Calculated properties

Crystal; Space group; Functional; E_form [eV per atom]
tetragonal K4H3F; I4/mmm, No. 139; r2SCAN; -0.94
tetragonal SnInPd2; P4/mmm, No. 123; WC; -0.47
tetragonal BiCu2LiS4; I-42m, No. 121; HSE06; -0.43
rhombohedral GaIn4PAs4; R3m, No. 160; PBEsol; -0.21